Computed values

cadmium-doped wurtzite ZnO (25% of cation sites), (0001) film, +2% biaxial strain, one Zn₃₆Cd₁₂O₄₈ SQS / r2SCAN+rVV10 / density: 6.031 g/cm³ / effective polar phonon frequency (perpendicular to c): 377 cm-1 / effective polar phonon frequency (along c): 332 cm-1
amorphous InGaZnO₄ (a-InGaZnO₄), Zn atom (bonded to 3 O and 1 H; to 4 O without the defect; 1.73 Å from the defect) at interstitial H (charge -1; as H on metal; nearest metals Zn at 1.7 Å, Zn at 1.7 Å, Ga at 2.2 Å, In at 2.8 Å and In at 3.0 Å) / LAK on r2SCAN geometries (remark: such values missed their lab check; a learned potential made the glass; usually not the lowest form at this charge) / quadrupole coupling C_Q of ⁶⁷Zn: 16.8 MHz
H⁻ formation from gaseous PHCl by electron-induced ion-pair dissociation, leaving PCl⁺ / r2SCAN-D4//ωB97X-D3(BJ) (remark: not checked against measurements) / thermochemical threshold energy at 0 K: 11.62 eV
an adlayer of Me-amd on Al/Co-terminated CoAl(110), 1.6 nm² cell, Me-amd: N,N'-dimethylacetamidinate / rev-vdW-DF2 (remark: not checked against measurements; the program warned about an electronic state) / mean formation energy per adsorbate (1.3 per nm², against CH4(g), NH3(g) and H2(g)): 2.81 eV
As₂Se₃ (No. 12), Cu on the As site (Cu_As), 4i site, CN = 6 (Se), mean d = 2.68 Å / r2SCAN+rVV10 (remark: this charge state isn't settled) / Bader charge of the Cu atom (defect charge 0): 0.57 e
initially bare Si(100), with buckled dimers (p(2×2)), after adsorbing 3.4 Cl per nm², 1.18 nm² cell / HSE06//r2SCAN+rVV10 (remark: r2SCAN+rVV10 missed its lab check on level shifts) / shift of the vacuum level from the unmodified surface (against the potential deep in the slab): 0.50 eV
4H-SiC, F on the C site (F_C), 4H polytype, charge +2, spin 1/2, on the quasi-cubic site of C, about Cs symmetry, nucleus: Si with 4 C at 1.88 to 1.92 Å, 2.9 Å from the atom with the most spin, mean of 2 alike / HSE06 (remark: this charge is never the stable one) / net spin on the atom (in its Voronoi cell): 0.010 electrons / net s spin on the atom (in its PAW sphere): 0.002 electrons / net p spin on the atom (in its PAW sphere): 0.001 electrons / net d spin on the atom (in its PAW sphere): 0.002 electrons
parallel bilayer of CdBr2 on InSe midway between AbbA BcA and AbbA CaB stacking, bottom-up stacking notation, uppercase anions, strained into a commensurate 1×1 cell / optB86b-vdW (remark: not checked against measurements; sensitive to the choice of valence shells) / energy relative to AbbA BcA stacking: 15.85 meV per unit cell / interlayer spacing between the facing atomic planes: 3.236 Å
addition RuOF₄(g) + H₂(g) → RuH(OH)F₄(g) / ωB97X-D3(BJ) (remark: spin-contaminated) / activation entropy at 298 K and 1 bar (from separated reactants, singlet path): -114.8 J/(mol K) / zero-point contribution to the activation enthalpy (from separated reactants, singlet path): 9.6 kJ/mol
a-SiO₂ with an OH site density of 4.1 sites/nm², reaction O-H* + Hf(MeCp)2Me(OMe) → O-Hf(MeCp)2Me* + MeOH (Hf(MeCp)2Me(OMe) = methoxo(methyl)bis(methylcyclopentadienyl)hafnium) at a full inhibitor layer of butylphosphonic acid (bound by BuPO3H2 + OH* → PC4H10O3* + H2O; 3.4 per nm²), less one molecule per cell,, 1.45 nm² surface unit cell, gas-phase pressure of 10 Pa / transition-state theory on optB88-vdW//r2SCAN+rVV10 (remark: not checked against measurements; a spectator ligand has slipped on or left its metal; from a constrained structure, not a true saddle; one patch of a glass that a learned potential made; the slab has a lower form; with estimated vibrations) / log10 of the rate constant of the reaction from the adsorbed state in s⁻¹ (250 °C): -3.8
OH-covered wurtzite ZnO(0001) with 5.6 bridging OH groups per nm², reaction O-H* + Sn(tBu)(NMe2)3 → O-Sn(tBu)(NMe2)2* + HNMe2 (first ligand exchange), surface cell area 1.08 nm² / RPBE//r2SCAN+rVV10 (remark: not checked against measurements; the polar slab has an unscreened field) / adsorption energy before reaction (negative if bound): 0.87 eV / reaction energy (from the separated reactants to the separated products): -0.04 eV / reaction energy (from the separated reactants to the separated products, at the best site found): 0.24 eV / reaction energy (from the separated reactants to the adsorbed products, before desorption): 0.08 eV / desorption energy of the gaseous product: -0.12 eV
CCHCHCHC(C)CHC* dissociation to CCHC(C)CHCHCC* + H* on O/Ru(0001) with 3.9 O atoms/nm², 1.02 nm² surface supercell / harmonic transition-state theory on rev-vdW-DF2 (remark: this method missed its lab check on clean surfaces' barriers) / log10 of the forward rate constant in s⁻¹ (200 °C): -2.5 / log10 of the forward rate constant in s⁻¹ (300 °C): 0.3 / log10 of the forward rate constant in s⁻¹ (400 °C): 2.3
F atom loss from gaseous SiF₂(OH)₂ to form SiF(OH)₂ / ωB97M-V//ωB97X-D3(BJ) (remark: not checked against measurements) / bond dissociation energy at 0 K: 7.06 eV
Al₂MgO₄ spinel, As on the Mg site (As_Mg) / HSE06 / distance from the As atom to its nearest neighbour, O (charge -1): 2.01 Å / displacement of the As atom from the lattice site (charge -1): 0.55 Å
rutile SnO₂, As on the Sn site (As_Sn) / r2SCAN with HSE06 band edges + a hydrogenic model with r2SCAN's band mass (remark: the host's gap may be too narrow; this method missed its lab check) / transition level above valence band (+1/0): 2.83 eV / transition level below conduction band (+1/0): 0.02 eV
clean NiAl(110) surface, surface Al atom (bonded to 6 Ni and 4 Al, and to S of the adsorbate; level with the adsorbate-free surface's top heavy atom; one of 2 alike) beside adsorbed atomic S, θ = 1.08 nm⁻² / r2SCAN on r2SCAN+rVV10 geometries / Bader charge of Al (ground state): 1.68 e / Bader charge of Al (with the core hole, counting its charge): 0.24 e